Calculated properties

* Sr₂FeTaO₆ (space group P4/mmm, #123), +1.6% strain applied along the [100] axis: r2SCAN DOS near E_F (about ±0.2 eV) 0.136 states/eV per atom, spin polarization P close to the Fermi level -65.82 %, max. atomic spin moment m_s 4.013 μ_B, strain-induced change in total energy 2.947 meV atom⁻¹, uniaxial normal stress (compression negative) 4.698 GPa
* Mn2SbPb (space group P-6m2), +2% biaxial strain in the (0001) plane: MS2 DOS near E_F (about ±0.2 eV) 0.431 states/eV per atom, mean magnitude of the group velocity on the Fermi surface 5.967 10⁵ m/s, spin polarization P close to the Fermi level 1.65 %, max. atomic spin moment m_s 3.574 μ_B